Computed values

revM06 run on rhombohedral ordered Mg0.5Zn0.5Te [No. 160] finished: computed minimum direct band gap = 3.839 eV